Relaxed structures from a DFT study of Al(N(CH3)2)3 adsorbed on Al-terminated θ-CuAl2(001) precovered with 2.2 dmap per nm²

They can include metastable forms and reference structures, such as a clean host or a free molecule. Learned potentials proposed many of the starting structures, and made any amorphous part.

A slab (Al80C20Cu30H48N4O4), relaxed in rev-vdW-DF2 with the first 60 atoms held:
186
Lattice="13.5152 0 0 0 13.5152 0 0 0 30" pbc="T T F"
Al 2.275 0.068 6
Al 5.474 0.428 6
Al 13.447 2.275 6
Al 3.131 2.635 6
Al 7.681 2.771 6
Al 10.88 3.131 6
Al 5.338 4.978 6
Al 8.537 5.338 6
Al 13.087 5.474 6
Al 2.771 5.834 6
Al 10.744 7.681 6
Al 0.428 8.041 6
Al 4.978 8.177 6
Al 8.177 8.537 6
Al 2.635 10.384 6
Al 5.834 10.744 6
Al 10.384 10.88 6
Al 0.068 11.24 6
Al 8.041 13.087 6
Al 11.24 13.447 6
Cu 0 0 7.218
Cu 9.461 1.352 7.218
Cu 5.406 2.703 7.218
Cu 1.352 4.055 7.218
Cu 10.812 5.406 7.218
Cu 6.758 6.758 7.218
Cu 2.703 8.109 7.218
Cu 12.164 9.461 7.218
Cu 8.109 10.812 7.218
Cu 4.055 12.164 7.218
Al 3.987 0.924 8.435
Al 7.186 1.284 8.435
Al 11.736 1.419 8.435
Al 1.419 1.779 8.435
Al 9.393 3.627 8.435
Al 12.591 3.987 8.435
Al 3.627 4.122 8.435
Al 6.826 4.482 8.435
Al 1.284 6.33 8.435
Al 4.482 6.69 8.435
Al 9.033 6.826 8.435
Al 12.232 7.186 8.435
Al 6.69 9.033 8.435
Al 9.889 9.393 8.435
Al 0.924 9.529 8.435
Al 4.122 9.889 8.435
Al 12.096 11.736 8.435
Al 1.779 12.096 8.435
Al 6.33 12.232 8.435
Al 9.529 12.591 8.435
Cu 0 0 9.653
Cu 9.461 1.352 9.653
Cu 5.406 2.703 9.653
Cu 1.352 4.055 9.653
Cu 10.812 5.406 9.653
Cu 6.758 6.758 9.653
Cu 2.703 8.109 9.653
Cu 12.164 9.461 9.653
Cu 8.109 10.812 9.653
Cu 4.055 12.164 9.653
Al 2.305 0.107 10.736
Al 5.279 4.997 10.706
Al 13.125 5.542 10.727
Al 10.403 10.938 10.704
Al 11.222 13.428 10.747
Al 5.466 0.4 10.8
Al 13.437 2.267 10.84
Al 3.143 2.611 10.79
Al 7.657 2.775 10.832
Al 10.934 3.117 10.797
Al 8.506 5.3 10.783
Al 2.781 5.827 10.792
Al 10.746 7.705 10.844
Al 0.462 8.098 10.842
Al 4.981 8.183 10.806
Al 8.213 8.538 10.823
Al 2.595 10.371 10.786
Al 5.814 10.722 10.78
Al 0.071 11.217 10.809
Al 8 13.095 10.789
Cu 13.496 0.004 12.132
Cu 9.414 1.374 12.134
Cu 5.393 2.652 12.094
Cu 1.364 3.97 12.12
Cu 6.807 6.775 12.146
Cu 8.087 10.827 12.083
Cu 4.019 12.127 12.101
Cu 10.775 5.393 12.178
Cu 2.688 8.112 12.161
Cu 12.263 9.449 12.202
Al 1.721 11.982 12.848
Al 7.102 1.103 13.034
Al 11.663 1.353 13.019
Al 1.648 1.649 12.971
Al 9.264 3.651 12.95
Al 12.625 4.034 13.021
Al 6.568 4.527 13.021
Al 4.49 6.617 13.031
Al 9.08 6.936 13.019
Al 12.369 7.078 12.993
Al 6.631 9.074 13.049
Al 9.96 9.606 12.978
Al 4.194 9.855 13.024
Al 11.943 11.788 13.013
Al 3.647 4.131 13.066
Al 1.322 6.216 13.054
Al 6.266 12.143 13.137
Al 9.463 12.614 13.103
Al 4.106 0.832 13.189
Al 0.863 9.056 13.558
O 7.888 3.952 14.238
O 1.306 10.823 14.248
O 12.149 2.681 14.303
O 9.497 8.333 14.284
H 0.305 1.786 15.154
H 8.141 5.633 15.413
H 8.513 10.36 15.433
C 12.901 2.31 15.493
H 0.213 4.312 15.504
H 2.072 13.139 15.514
H 5.826 4.397 15.599
C 8 4.544 15.554
H 2.409 7.03 15.62
H 10.798 9.195 15.619
C 1.74 10.996 15.612
H 10.129 4.182 15.747
H 3.177 8.628 15.657
C 9.833 8.65 15.664
H 2.827 10.777 15.662
H 11.831 0.443 15.788
N 1.045 8.639 15.779
H 0.055 6.778 15.886
H 10.677 6.685 16.032
H 0.422 12.663 16.015
H 2.106 2.266 16.116
H 6.548 6.919 16.114
C 2.361 8.028 16.081
H 12.525 8.204 16.102
C 1.49 12.41 16.103
C 13.3 3.585 16.24
C 8.758 9.598 16.21
C 12.075 1.364 16.345
H 9.08 2.856 16.333
C 9.191 3.951 16.277
C 6.686 4.314 16.308
C 13.504 7.775 16.341
H 2.511 3.984 16.369
H 7.84 9.011 16.379
C 0.946 9.978 16.405
H 13.399 10.279 16.385
C 9.998 7.406 16.513
H 10.92 11.066 16.646
H 11.133 1.842 16.651
H 6.676 3.28 16.692
H 12.387 4.042 16.659
H 4.927 6.417 16.654
H 9.029 6.92 16.693
H 9.534 12.185 16.683
C 2.074 3.079 16.855
C 5.989 6.523 16.975
H 12.644 1.096 17.247
H 2.492 7.936 17.177
C 10.043 11.364 17.239
H 1.796 12.506 17.157
N 0.715 3.312 17.331
H 9.248 4.359 17.298
N 6.551 5.252 17.42
H 0.1 7.697 17.439
H 10.408 7.692 17.494
H 1.279 9.937 17.46
N 9.161 10.224 17.468
H 2.717 2.796 17.702
H 7.375 11.389 17.717
H 6.037 7.26 17.792
H 1.09 5.337 17.936
H 4.713 4.49 18.225
C 7.999 10.633 18.247
H 10.396 11.76 18.204
C 0.704 4.368 18.331
C 5.767 4.703 18.517
H 7.37 9.758 18.465
H 13.197 4.528 18.702
H 6.223 3.769 18.873
H 1.341 4.077 19.18
H 8.329 11.07 19.2
H 5.749 5.42 19.351
